[scalar-relativistic LDA] pair of neutral Ti and Ag atoms in vacuum, lowest electronic state found, relative to the separated-atom limit (remark: not checked against measurements): interaction energy at a separation of 0.6 Å = 984.9 eV, interaction energy at a separation of 0.7 Å = 552.0 eV, interaction energy at a separation of 0.8 Å = 320.8 eV, interaction energy at a separation of 0.9 Å = 194.6 eV, interaction energy at a separation of 1 Å = 121.7 eV, interaction energy at a separation of 1.1 Å = 77.21 eV
[scalar-relativistic CCSD(T)] pair of neutral Ne and Zr atoms in vacuum, lowest electronic state found, relative to the separated-atom limit (remark: not checked against measurements): interaction energy at a separation of 0.3 Å = 3128.8 eV, interaction energy at a separation of 0.35 Å = 2130.9 eV, interaction energy at a separation of 0.4 Å = 1510.6 eV, interaction energy at a separation of 0.45 Å = 1108.0 eV, interaction energy at a separation of 0.5 Å = 831.2 eV, interaction energy at a separation of 0.6 Å = 472.9 eV